Computed values

[HSE] Cu1 Ti3 Zn2 (space group P4/mmm), neutral interstitial hydrogen, 24-atom cell, from the pure elements (remark: doubtful: it includes the strain energy of another functional's geometry): defect formation energy = -0.60 eV
[PET-MAD-S 1.6 (machine-learned potential)] Cu14 In1 Zn1 (space group P4/mmm), neutral vacancy on the copper sublattice (site 1 of 5), 32-atom cell, from the pure elements: defect formation energy = 1.16 eV
[DFT-LDA] Ga7AlAs2Sb6 (space group Cm), neutral O interstitial, 32-atom cell, from the pure elements (remark: doubtful: it includes the strain energy of another functional's geometry): defect formation energy = -2.55 eV
[HSE] Al3 La2 Pt4 Si1 (space group P-4m2), neutral vacancy on the lanthanum sublattice, 30-atom cell, from the pure elements (remark: doubtful: it includes the strain energy of another functional's geometry): defect formation energy = 4.61 eV